formula & symmetry & system & method & remark & result \\
\hline
La$_4$GaSb & C2/c & (100)-oriented surface, film thickness 12.3 Å & BLYP & - & surface energy 0.79 J/m2 \\
CrIr & P4/mmm & (101)-oriented surface, film thickness 4.3 Å & PBEsol & - & surface energy 2.60 J/m2 \\
ordered In$_{0.8}$Al$_{0.2}$P$_{0.4}$Sb$_{0.6}$ & Cm & (010)-oriented surface, film thickness 4.4 Å & HISS & - & electron affinity 3.51 eV \\
KLiO & Cmce & (110)-oriented surface, film thickness 12.8 Å & r2SCAN+D4 & - & electron affinity 0.81 eV \\
Pb2Sn2SeTe3 & C2/m & (100) surface, 14.5 Å film & HSE06 & - & theoretical band gap 1.14 eV \\
ordered Mg$_{0.2}$Zn$_{0.8}$Sc & P4/mmm & (101)-oriented surface, film thickness 9.7 Å & r2SCAN+D3(BJ)-ATM & - & surface energy 1.69 J/m2 \\
ordered In$_{0.75}$Ga$_{0.25}$SeTe & P1 & - & HSE06 & - & theoretical band gap 1.36 eV \\
ScIr3B2 & P6/mmm & - & HSE03 & doubtful: the cell's symmetry or starting geometry may have kept it from a lower structure & density of states within about 0.4 eV of the Fermi level 0.197 states/eV per atom \\